First-principles data

## MoS2, primary knock-on sulfur atom, 2H stacking, CN = 3 (Mo), 150-atom cell, 0 K, cell parameters from r2SCAN+rVV10, launched in the [-1 0.04 0.96 0.42] direction, 4° off the nearest bond, miss distance 0.2 Å from the Mo atom 2.4 Å in front, one MD trajectory, 24.8 eV PKA
r2SCAN molecular dynamics results
kinetic energy of the struck atom (at 444.49 fs): 0.27 eV
kinetic energy of the struck atom (at 663.24 fs): 0.03 eV